{"formula": "amorphous InGaZnO₄ with a low mass density of 5.24 g cm⁻³", "case": "O atom (neighbours Ga at 1.84 Å (which has 4 O), Ga at 1.88 Å (4 O), In at 2.24 Å (6 O); 3.07 Å from the defect) at an O vacancy holding one H (charge -1; as H on metal; the missing O was bonded to 1 In and 2 Zn; nearest metals Zn at 1.9 Å, In at 2.4 Å, Zn at 2.8 Å, Ga at 3.2 Å and Ga at 3.4 Å)", "xc": "HSE06 ΔSCF on r²SCAN geometries", "remark": "not checked against measurements; a learned potential made the glass; metals trap two of the electrons, and in HSE06 such forms are almost never as stable as charge +1; without the cell's charged background, about 0.2 eV higher per unit of positive charge", "core-level O 1s binding-energy shift (relative to its element's mean in the defect-free film) [eV]": 0.35}